Q: What does r2SCAN meta-GGA give for orthorhombic Al5CuRh6 (Cmmm)?
A: The maximum ρλ over the transport axes is 20.3 ×10⁻¹⁶ Ω m².

Task: estimate the r2SCAN meta-GGA result for orthorhombic GaNi4Sc (Cmmm) (remark: metallic, and in good metals electrons carry most of the heat).
Answer: electronic thermal conductivity LσT at 300 K (Wiedemann–Franz) 49 W/(m K), Pugh's ductility index (B/G) 2.17, longitudinal speed of sound 6.04 km s⁻¹, shear-wave speed c_s 3.23 km s⁻¹, Debye velocity 3.60 km s⁻¹, T_D 456 K and lower limit of lattice thermal conductivity 1.3 W/(m K)

Q: What does r2SCAN meta-GGA give for tetragonal Ba2Ga3Pd4Sn (P-4m2)?
A: The unscreened Drude plasma energy is 4.30 eV, the smallest principal value of unscreened ħω_p is 2.71 eV, the lowest plasmon energy is 11.10 eV, the localised surface plasmon Q factor (−ε_1/ε_2) for 633 nm light is 0.95, the absorptance averaged over the solar spectrum in the opaque limit is 32 % and the T_vis of a 10 nm film is 40 %.

Q: What does r2SCAN meta-GGA give for SrCu2Ga (Pmmn)?
A: The absolute value of eQV_zz/h at the copper nucleus is 30.4 MHz, the highest-frequency Cu NQR line is 15.4 MHz, the V_zz at the Ga nucleus is 4.20 ×10²¹ V/m², the η_Q(Ga) is 0.67, the absolute value of eQV_zz/h at the gallium nucleus is 17.3 MHz and the highest-frequency Ga NQR line is 9.30 MHz.

Q: What does r2SCAN+U give for CoMn3O8 (R-3m)?
A: The cobalt site moment is 1.08 μB and the manganese site moment is 2.69 μB.

Q: What does r2SCAN+rVV10 give for monoclinic AsHK2Sn (P2_1/m)?
A: The heat of formation is -0.4 eV atom⁻¹.

Q: What does r2SCAN meta-GGA give for monoclinic Ge2LaPt2 (P2_1/c)?
A: The ħω_p is 3.43 eV, the rms Fermi velocity ⟨v_F²⟩^(1/2) is 4.91 ×10⁵ m/s, the product of electrical resistivity ρ and carrier mean free path λ is 21.2 ×10⁻¹⁶ Ω m², the minimum plasma frequency is 1.68 eV, the maximum plasma energy ħω_p is 4.73 eV and the product of resistivity and electron mean free path along the most favourable axis is 11.5 ×10⁻¹⁶ Ω m².

Task: estimate the r2SCAN+rVV10 result for orthorhombic As2FrNa5 (Immm).
Answer: m_e* 0.10 m_e